Computed values

When P at the Σ3 (112)[1-10] symmetric tilt grain boundary in fcc Cu (substituting for Cu on the boundary plane, one solute atom per 0.63 nm²) is calculated with r2SCAN meta-GGA (remark: this method missed its lab check), the segregation energy from a substitutional site in bulk Cu (negative if bound) is -0.23 eV.